[DFT-HSE06] orthorhombic Al2Ni [Immm]: formation energy from the elements = -0.5 eV/atom
[DFT-PBEsol] trigonal GeO6SSr [P312]: formation energy from the elements = -1.8 eV/atom
[DFT (LDA)] Li7O2I3 [I4/mmm] (remark: doubtful: it includes the strain energy of another functional's geometry): formation energy from the elements = -1.8 eV/atom
[AM05] monoclinic AsNaSe3 [C2/m] (remark: doubtful: it includes the strain energy of another functional's geometry): formation energy from the elements = -0.3 eV/atom
[OFR2] tetragonal Li2O [P42/mnm]: formation energy from the elements = -1.8 eV/atom; vs expt.: Li2O (Fm-3m): formation enthalpy -142.3 kcal/mol (298 K)
[DFT-PBEsol] tetragonal Al2AuZr2 [P4/mbm]: formation energy from the elements = -0.6 eV/atom
[TM] trigonal CsLiO2Zn [P3m1] (remark: doubtful: the cell isn't fully relaxed): formation energy from the elements = -1.5 eV/atom
[DFT-HSE06] rhombohedral BrCa4IN2 [R-3m]: formation energy from the elements = -1.4 eV/atom
[DFT (LDA)] cubic AgPdTi6 [Pm-3]: formation energy from the elements = -0.2 eV/atom
[DFT-HSE06] tetragonal LiO4PZn [I-4]: formation energy from the elements = -2.3 eV/atom
[DFT-HSE06] rhombohedral NbO6ScSr2 [R-3]: formation energy from the elements = -3.2 eV/atom
[MACE-MPA-0 (machine-learned potential)] tetragonal In3NbTe2 [I4/mmm] (remark: doubtful: it relaxed to a cell whose proportions differ from the given one's by over 8%): formation energy from the elements = 0.1 eV/atom